Simulation summary

We ran r²SCAN on N on O's site with added H near the interface of amorphous SiO2 on amorphous InGaZnO4 (6.3 Å into the amorphous InGaZnO4 from interface 2) (remark: one site in one model; a metastable level in HSE06; the glass itself may hold the carrier; includes a wider rearrangement of the stack; an unsure charge correction; the same calculation in HSE06 missed its lab check) and found that its thermodynamic charge-state transition energy (+2/+1) measured from the valence band top of amorphous InGaZnO4 is 1.44 eV.